Relaxed structures from a DFT study of interstitial Cu at the Σ3 (111)[1-10] symmetric tilt grain boundary in rock-salt TiN

They can include metastable forms and reference structures, such as a clean host or a free molecule. Learned potentials proposed many of the starting structures, and made any amorphous part.

A slab (90 N and 90 Ti atoms, net moment 5.9 μB), relaxed in r2SCAN with the first 27 atoms held:
180
Lattice="8.9778 0 0 4.4889 7.775 0 0 0 35.98" pbc="T T F"
N 0.747 0.435 16.015
N 3.739 0.435 16.015
N 6.732 0.435 16.015
N 2.243 3.027 16.015
N 5.236 3.027 16.015
N 8.228 3.027 16.015
N 3.739 5.618 16.015
N 6.732 5.618 16.015
N 9.724 5.618 16.015
Ti 3.739 2.163 17.31
Ti 6.732 2.163 17.31
Ti 9.724 2.163 17.31
Ti 5.236 4.755 17.31
Ti 8.228 4.755 17.31
Ti 11.221 4.755 17.31
Ti 6.732 7.346 17.31
Ti 9.724 7.346 17.31
Ti 12.717 7.346 17.31
N 0.747 0.435 18.605
N 3.739 0.435 18.605
N 6.732 0.435 18.605
N 2.243 3.027 18.605
N 5.236 3.027 18.605
N 8.228 3.027 18.605
N 3.739 5.618 18.605
N 6.732 5.618 18.605
N 9.724 5.618 18.605
N 3.74 2.161 6.494
N 6.732 2.161 6.494
N 9.725 2.161 6.494
N 5.236 4.753 6.494
N 8.229 4.753 6.494
N 11.221 4.753 6.494
N 6.732 7.345 6.494
N 9.725 7.345 6.494
N 12.718 7.345 6.494
Ti 2.243 1.297 7.25
Ti 5.236 1.297 7.25
Ti 8.229 1.297 7.25
Ti 3.74 3.889 7.25
Ti 6.732 3.889 7.25
Ti 9.725 3.889 7.25
Ti 5.236 6.481 7.25
Ti 8.229 6.481 7.25
Ti 11.221 6.481 7.25
N 0.747 0.434 8.792
N 3.74 0.434 8.792
N 6.732 0.434 8.792
N 2.244 3.025 8.792
N 5.236 3.025 8.792
N 8.229 3.025 8.792
N 3.74 5.617 8.792
N 6.732 5.617 8.792
N 9.725 5.617 8.792
Ti 3.74 2.162 9.915
Ti 6.732 2.162 9.915
Ti 9.725 2.162 9.915
Ti 5.236 4.754 9.915
Ti 8.229 4.754 9.915
Ti 11.221 4.754 9.915
Ti 6.732 7.346 9.915
Ti 9.725 7.346 9.915
Ti 12.718 7.346 9.915
N 2.244 1.298 11.149
N 5.236 1.298 11.149
N 8.228 1.298 11.149
N 3.74 3.89 11.148
N 6.732 3.89 11.148
N 9.725 3.89 11.148
N 5.236 6.481 11.149
N 8.229 6.481 11.148
N 11.221 6.481 11.148
Ti 0.747 0.434 12.369
Ti 3.74 0.434 12.369
Ti 6.732 0.434 12.369
Ti 2.243 3.026 12.369
Ti 5.236 3.026 12.369
Ti 8.229 3.026 12.369
Ti 3.74 5.618 12.369
Ti 6.732 5.617 12.369
Ti 9.725 5.618 12.369
N 3.74 2.162 13.611
N 6.732 2.162 13.611
N 9.725 2.162 13.611
N 5.236 4.754 13.611
N 8.229 4.754 13.611
N 11.221 4.754 13.611
N 6.732 7.346 13.611
N 9.725 7.346 13.611
N 12.717 7.346 13.611
Ti 2.243 1.298 14.824
Ti 5.236 1.298 14.824
Ti 8.228 1.298 14.824
Ti 3.74 3.89 14.824
Ti 6.732 3.89 14.824
Ti 9.725 3.89 14.824
Ti 5.236 6.482 14.824
Ti 8.228 6.482 14.824
Ti 11.221 6.482 14.824
Ti 2.241 1.299 19.786
Ti 5.234 1.299 19.786
Ti 8.227 1.299 19.786
Ti 3.738 3.891 19.786
Ti 6.731 3.891 19.786
Ti 9.723 3.891 19.786
Ti 5.234 6.482 19.786
Ti 8.226 6.482 19.786
Ti 11.219 6.482 19.786
N 3.736 2.163 21.008
N 6.728 2.163 21.008
N 9.721 2.163 21.008
N 5.232 4.754 21.008
N 8.225 4.754 21.008
N 11.217 4.754 21.008
N 6.728 7.346 21.008
N 9.721 7.346 21.008
N 12.714 7.346 21.008
Ti 0.741 0.435 22.258
Ti 3.734 0.435 22.258
Ti 6.726 0.435 22.259
Ti 2.237 3.026 22.259
Ti 5.23 3.026 22.259
Ti 8.223 3.026 22.259
Ti 3.734 5.618 22.258
Ti 6.726 5.618 22.258
Ti 9.719 5.618 22.259
N 2.236 1.299 23.47
N 5.229 1.299 23.47
N 8.221 1.299 23.47
N 3.732 3.89 23.47
N 6.725 3.89 23.47
N 9.718 3.89 23.47
N 5.229 6.482 23.47
N 8.221 6.482 23.47
N 11.214 6.482 23.47
Ti 3.731 2.162 24.661
Ti 6.723 2.162 24.661
Ti 9.716 2.162 24.661
Ti 5.227 4.754 24.661
Ti 8.22 4.754 24.661
Ti 11.212 4.754 24.661
Ti 6.723 7.346 24.661
Ti 9.716 7.346 24.661
Ti 12.709 7.346 24.661
N 0.737 0.434 25.907
N 3.729 0.434 25.907
N 6.722 0.434 25.907
N 2.233 3.026 25.907
N 5.226 3.026 25.907
N 8.218 3.026 25.907
N 3.729 5.618 25.907
N 6.722 5.618 25.907
N 9.715 5.618 25.907
Ti 2.232 1.298 27.155
Ti 5.224 1.298 27.156
Ti 8.217 1.298 27.156
Ti 3.728 3.89 27.155
Ti 6.72 3.89 27.155
Ti 9.713 3.89 27.155
Ti 5.224 6.482 27.155
Ti 8.217 6.482 27.155
Ti 11.209 6.482 27.156
N 3.727 2.162 28.373
N 6.72 2.162 28.373
N 9.712 2.162 28.373
N 5.223 4.754 28.373
N 8.216 4.754 28.373
N 11.209 4.754 28.373
N 6.72 7.346 28.373
N 9.712 7.345 28.373
N 12.705 7.346 28.373
Ti 0.734 0.434 29.489
Ti 3.726 0.434 29.489
Ti 6.719 0.434 29.489
Ti 2.23 3.025 29.489
Ti 5.223 3.025 29.489
Ti 8.215 3.025 29.489
Ti 3.726 5.617 29.489
Ti 6.719 5.617 29.489
Ti 9.711 5.617 29.489
